First-principles data

Within r²SCAN, CrB (space group Cmcm) (remark: without LO-TO splitting) is found to have a highest-frequency Γ mode without LO–TO splitting of 835 1/cm.